Calculated properties

HSE06 gives an O vacancy with added 2 F near the interface of amorphous Al2O3 on amorphous InGaZnO4 (0.7 Å into the amorphous InGaZnO4 from interface 2) (remark: one site in one model; a lower structure may be missing; includes a wider rearrangement of the stack; not checked against measurements) an E_b (positive = bound) vs. 2 isolated interstitial F atoms 6.3 Å into a-InGaZnO₄, E_F at the CBM of a-InGaZnO₄ of 2.73 eV.